Calculated properties

At the r2SCAN+SOC level, the (110) surface of OsRhAl2 in Fm-3m (4.2 Å film) shows a mean density of states in a window of roughly ±0.2 eV centred on EF of 0.910 states/eV per atom.

According to DFT-PBEsol, an In-on-Tl substitution in B32 TlNa (6.25% In doping) (remark: doubtful: the k-mesh, or the interpolation on it, may be too coarse) has a mean density of states in a window of roughly ±0.4 eV centred on EF of 0.323 states/eV per atom.

According to SevenNet-0 (machine-learned potential), a (0001)-oriented surface of Cd₃Sc in P6₃/mmc, hexagonal (slab thickness = 4.9 Å) has a surface energy per unit area of 0.7 J/m2.

At the DFT-PBE level, ScB₂N₃ in C2/m, monoclinic shows a volume per atom of 9 Å^3/atom.

At the DFT-HSE06 level, a (100)-oriented surface of SiO₂ in Pna2₁, orthorhombic (slab thickness = 10.3 Å) shows an E_vac − E_CBM of 4.3 eV. In experiments on SiO2 (amorphous), the electron affinity is 0.9 eV (298 K).

At the DFT-PBE level, Pt2Mo-type Ni₂V in Immm, orthorhombic shows a mean density of states in a window of roughly ±0.2 eV centred on EF of 0.843 states/eV per atom and a Fermi velocity averaged over the Fermi surface of 3.515 10⁵ m/s.

According to SevenNet-l3i5 (machine-learned potential), SnMg₄GeO₄Se₄ in Cm, monoclinic (remark: doubtful: the cell and its end members may not have kept one structure) has a formation energy referenced to the Cm phases of Mg₂GeO₂Se₂ and Mg₂SnO₂Se₂ of -15.87 meV atom⁻¹.

At the PBE+rVV10L level, neutral antisite Mo on the W sublattice in ordered W₀.₅Mo₀.₅Se₂ in P-6m2, hexagonal (vs. pure elements, 24 atoms/cell) (remark: doubtful: it includes the strain energy of another functional's geometry) shows a formation enthalpy of -0.4 eV.

According to DFT (LDA), a neutral Al monovacancy in chalcopyrite Ga₀.₅Al₀.₅P (vs. pure elements, 32 atoms/cell) (remark: doubtful: it includes the strain energy of another functional's geometry) has a formation enthalpy of 4.9 eV.

According to DFT-PBEsol, a (110) film of NiW (about 9 Å thick) has a mean density of states in a window of roughly ±0.2 eV centred on EF of 0.901 states/eV per atom.

At the HSE06@PBE level, the (101) surface of ZrO2 in P42/nmc (5.9 Å film) shows a VBM depth below vacuum of 7.8 eV.

According to DFT-r2SCAN, a Co-on-Cr substitution in ZrCrAgSe₄ in P2/m, monoclinic (site fraction 1/4) has a total spin magnetic moment of the cell of 9 Bohr magnetons and a maximum spin magnetic moment on a single atom of 2.910 Bohr magnetons.

At the PBE0@PBE level, the (110) surface of MgCdSe2 in I-42d (12.7 Å film) shows an E_vac − E_CBM of 3.5 eV.

According to DFT-PBE, a (110)-oriented surface of TlCsClI in P4mm, tetragonal (slab thickness = 14.1 Å) has an E_vac − E_CBM of 2.0 eV.

At the DFT-HSE06 level, a (010)-oriented surface of CoIn₂Na₃O₆ in C2/m, monoclinic (slab thickness = 14.1 Å) shows a theoretical min. direct gap of 2.957 eV.

At the optB88-vdW level, a sheet of orthorhombic Sb₂Se₃ in Pnma, orthorhombic (N = 2 layers) shows an effective mass of electrons of 0.19 m₀.